First-principles data

| Formula | Space group | Case | experiment | Theory | Result |
|---|---|---|---|---|---|
| HgZnSeS | Cc | - | - | hybrid DFT (HSE06) | volumetric mass density 6.433 g/cc; mean nearest-neighbor separation 2.438 angstrom; cell length a 8.231 angstrom; unit cell dimension b 8.229 angstrom; cell parameter along the c axis 7.040 angstrom; angle β between the conventional lattice vectors a and c 125.3 deg |
| trigonal Al$_3$Hg$_3$S$_3$I$_2$Br | P31m, no. 157 | - | - | DFT-PBEsol | volumetric mass density 5.492 g/cc; mean nearest-neighbor separation 2.589 angstrom; cell length a 6.386 angstrom; cell parameter along the c axis 9.525 angstrom; nearest-neighbor distance averaged over Br atoms 2.234 angstrom; nearest-neighbor distance averaged over I atoms 2.462 angstrom |
| cubic CuIr$_7$ | Fm$\bar{3}$m, no. 225 | - | - | DFT (r2SCAN) | volumetric mass density 20.92 g/cc; mean nearest-neighbor separation 2.704 angstrom; cell length a 7.648 angstrom; mean Ir-site bond distance (CN = 12) 2.704 angstrom |
| Ti2CN | Pmmn | - | - | DFT (r2SCAN) | volumetric mass density 5.161 g/cc; mean nearest-neighbor separation 2.124 angstrom; cell length a 3.023 angstrom; unit cell dimension b 4.272 angstrom; cell parameter along the c axis 6.067 angstrom; mean Ti-site bond distance (CN = 6) 2.140 angstrom |
| tetragonal TlBaLiSb$_2$ | I$\bar{4}$m2, no. 119 | - | - | DFT (r2SCAN) | volumetric mass density 6.317 g/cc; mean nearest-neighbor separation 3.152 angstrom; cell length a 4.696 angstrom; mean Tl-site bond distance (CN = 8) 3.168 angstrom |
| orthorhombic PtHf$_2$Si$_2$ | Immm, no. 71 | - | - | DFT (r2SCAN) | volumetric mass density 12.28 g/cc; mean nearest-neighbor separation 2.527 angstrom; cell length a 3.780 angstrom; unit cell dimension b 5.368 angstrom; cell parameter along the c axis 8.105 angstrom; mean Pt-site bond distance (CN = 4) 2.424 angstrom |
| triclinic WLu$_5$LaO$_{12}$ | P1, no. 1 | - | - | DFT (r2SCAN) | volumetric mass density 9.121 g/cc; mean nearest-neighbor separation 2.079 angstrom; cell length a 6.376 angstrom; unit cell dimension b 6.389 angstrom; cell parameter along the c axis 6.463 angstrom; mean La-site bond distance (CN = 7) 2.449 angstrom |
| WMoIrAl | F-43m | - | - | DFT (r2SCAN) | volumetric mass density 13.95 g/cc; mean nearest-neighbor separation 2.682 angstrom; cell length a 6.193 angstrom; mean Ir-site bond distance (CN = 8) 2.682 angstrom |
| tetragonal RuMo$_5$ | P4/mmm, no. 123 | - | - | DFT (r2SCAN) | volumetric mass density 10.46 g/cc; mean nearest-neighbor separation 2.697 angstrom; cell length a 3.135 angstrom; cell parameter along the c axis 9.381 angstrom; average distance from the Mo site to its first coordination shell 2.808 angstrom |
| Zr5TiN6 | P-6m2 | - | - | DFT (r2SCAN) | volumetric mass density 6.986 g/cc; mean nearest-neighbor separation 2.261 angstrom; cell length a 3.148 angstrom; cell parameter along the c axis 16.29 angstrom; mean Ti-site bond distance (CN = 6) 2.210 angstrom |
| cubic TaTl$_3$Te$_4$ | I$\bar{4}$3m, no. 217 | - | - | DFT-PBEsol | volumetric mass density 7.900 g/cc; mean nearest-neighbor separation 2.886 angstrom; cell length a 8.185 angstrom; average distance from the Te site to its first coordination shell 2.607 angstrom |
| hexagonal CdCuAs | P6$_3$mc, no. 186 | - | - | DFT (r2SCAN) | volumetric mass density 6.681 g/cc; mean nearest-neighbor separation 2.498 angstrom; cell length a 4.226 angstrom; cell parameter along the c axis 8.063 angstrom; mean Cd-site bond distance (CN = 7) 2.767 angstrom |
| orthorhombic Al$_2$Ga$_3$InSb$_6$ | Pmm2, no. 25 | - | - | DFT (r2SCAN) | volumetric mass density 5.104 g/cc; mean nearest-neighbor separation 2.677 angstrom; cell length a 4.398 angstrom; unit cell dimension b 13.20 angstrom; cell parameter along the c axis 6.211 angstrom; mean Sb-site bond distance (CN = 4) 2.694 angstrom |
| tetragonal AgNaC$_2$ | P4/mmm, no. 123 | - | - | hybrid DFT (HSE06) | volumetric mass density 3.367 g/cc; mean nearest-neighbor separation 1.817 angstrom; cell length a 3.787 angstrom; cell parameter along the c axis 5.328 angstrom; mean Ag-site bond distance (CN = 2) 2.045 angstrom |
| orthorhombic La$_2$TeSeCl$_2$ | Pmm2, no. 25 | - | - | r2SCAN+D3(BJ) | volumetric mass density 4.405 g/cc; mean nearest-neighbor separation 2.906 angstrom; average distance from Se to its 4 nearest neighbors 3.081 angstrom; average distance from Te to its 4 nearest neighbors 3.133 angstrom |
| cubic Pt | Fm$\bar{3}$m, no. 225 | +3% [001] uniaxial strain | unstrained Pt (fcc, Fm-3m): density 21.41 g/cm³ (293 K) | DFT (r2SCAN) | volumetric mass density 21.06 g/cc; mean nearest-neighbor separation 2.754 angstrom; minimum first-shell distance around Pt 2.754 angstrom; first-shell Pt bond distance (max.) 2.812 angstrom; mean transverse normal strain -1.154 % |